{"formula": "Ta4C", "sg": "I41/amd", "xc": "HSE06 hybrid DFT", "calculated energy band gap [eV]": 0.0}
{"formula": "ordered Cd0.75Hg0.25S0.25Te0.75", "sg": "P3m1, trigonal", "case": "under uniaxial strain of -1% in the [11-20] direction", "xc": "r²SCAN+D4+SOC", "calculated energy band gap [eV]": 0.0}
{"formula": "PbMnO3", "sg": "R-3, rhombohedral", "xc": "HSE06 hybrid DFT", "remark": "doubtful: it relaxed to a cell whose proportions differ from the given one's by over 8%", "calculated energy band gap [eV]": 3.1}
{"formula": "KScTe2", "sg": "R3m, rhombohedral", "xc": "DFT (PBEsol)", "CBM effective mass [m_e]": 0.76}
{"formula": "NiAlMo2", "sg": "Cmmm, orthorhombic", "xc": "DFT (PBEsol)", "volume per atom [Å3/atom]": 14}
{"formula": "AuPt", "sg": "P-3m1, trigonal", "xc": "HSE06 hybrid DFT", "volume per atom [Å3/atom]": 16}
{"formula": "AlZnZr2", "sg": "P4/mmm, tetragonal", "xc": "optPBE-vdW", "volume per atom [Å3/atom]": 19}
{"formula": "Zn2Pt2IrNiTa2", "sg": "C222, orthorhombic", "case": "+1.6% biaxial strain parallel to (001), zero out-of-plane strain", "xc": "SOGGA", "density of states N(E) averaged over approximately E_F ± 0.2 eV [states/eV per atom]": 0.622, "E(ε) − E(0) [meV/atom]": 12.72, "mean in-plane stress σ_∥ (positive = tensile) [GPa]": 8.722}
{"formula": "AlZnLa", "sg": "P-6m2, hexagonal", "xc": "DFT (PBEsol)", "formation energy from the elements [eV/atom]": -0.4}
{"formula": "BaPtTeO6", "sg": "P312", "xc": "DFT (PBEsol)", "CBM effective mass [m_e]": 1.21}
{"formula": "AgPtIn2", "sg": "P4/mmm, tetragonal", "xc": "DFT (PBEsol)", "stiffness matrix element C33 [GPa]": 132.1, "stiffness matrix element C44 [GPa]": 20.85, "orientationally averaged unscreened plasma frequency [eV]": 7.026, "in-plane Drude plasma frequency [eV]": 6.949, "Drude ħω_p (c-axis component) [eV]": 7.178, "ρ × λ (directional average) [10⁻¹⁶ Ω m²]": 11.78}
{"formula": "ordered SnSe0.5S0.5", "sg": "C2/m, monoclinic", "xc": "HSE06 hybrid DFT", "formation energy from the elements [eV/atom]": -0.4}
{"formula": "In3GaSe2S2", "sg": "R3m", "case": "at 4.5 GPa", "xc": "r²SCAN+D3(BJ)", "remark": "without LO-TO splitting", "highest phonon wavenumber at q = 0 (without LO–TO splitting) [cm⁻¹]": 315}
{"formula": "Ba3La", "sg": "P-6m2", "xc": "HSE06 hybrid DFT", "remark": "without LO-TO splitting", "highest phonon wavenumber at q = 0 (without LO–TO splitting) [cm⁻¹]": 87}
{"formula": "MgZr2Si", "sg": "P4/mmm", "xc": "HSE06 hybrid DFT", "density of states N(E) averaged over approximately E_F ± 0.2 eV [states/eV per atom]": 0.655, "mean Fermi speed [10⁵ m/s]": 4.298, "arithmetic mean of the Voigt and Reuss shear moduli [GPa]": 50.32, "Young's modulus (Voigt–Reuss–Hill average) [GPa]": 129.6, "stiffness matrix element C11 [GPa]": 149.1, "stiffness matrix element C12 [GPa]": 77.62}
{"formula": "LaFClI", "sg": "R3m, rhombohedral", "case": "+1.5% equibiaxial strain in (0001)", "xc": "HSE06+D3", "lattice parameter along the a axis [Å]": 4.289, "lattice parameter c [Å]": 21.78, "mass density [g/cc]": 4.598, "nearest-neighbor distance averaged over all atoms [Å]": 2.817, "shortest center-to-vertex distance in the Cl coordination polyhedron [Å]": 2.979, "maximum first-shell bond length around chlorine [Å]": 2.985}
{"formula": "Ba2ZrGeO6", "sg": "P4/mmm", "xc": "MACE-MPA-0 (machine-learned potential)", "minimum optical phonon frequency ω_min at the Γ point (imaginary modes negative) [cm⁻¹]": -218.1}
{"formula": "CuAuCaGe2", "sg": "I-4m2, tetragonal", "xc": "HSE06 hybrid DFT", "minimum optical phonon frequency ω_min at the Γ point (imaginary modes negative) [cm⁻¹]": 41.19}
{"formula": "NbVB8", "sg": "C2/m", "xc": "mTASK", "density of states N(E) averaged over approximately E_F ± 0.2 eV [states/eV per atom]": 0.283}
{"formula": "Mo5Ta", "sg": "P2/m, monoclinic", "xc": "HSE06 hybrid DFT", "calculated energy band gap [eV]": 0.0}
{"formula": "CuZnZr", "sg": "P-6m2, hexagonal", "xc": "MS-PBEl", "volume per atom [Å3/atom]": 16}
{"formula": "Sn2Ru", "sg": "I4/mcm, tetragonal", "case": "-2% equibiaxial strain in (110)", "xc": "DFT (PBEsol)", "remark": "without LO-TO splitting", "highest phonon wavenumber at q = 0 (without LO–TO splitting) [cm⁻¹]": 253}
{"formula": "TePBr", "sg": "P3m1, trigonal", "xc": "PET-OMat-S+D3(BJ) (machine-learned potential)", "arithmetic mean of the Voigt and Reuss shear moduli [GPa]": 14.95, "Young's modulus (Voigt–Reuss–Hill average) [GPa]": 38.80, "stiffness matrix element C11 [GPa]": 68.67, "stiffness matrix element C12 [GPa]": 27.94, "stiffness matrix element C13 [GPa]": 16.89, "stiffness matrix element C33 [GPa]": 40.61}
{"formula": "ScBiSb2Se2Te4", "sg": "Pm", "xc": "r²SCAN+D3(BJ)", "Sb–neighbour distance averaged over the 6 closest atoms [Å]": 2.995, "Bi–neighbour distance averaged over the 6 closest atoms [Å]": 3.104}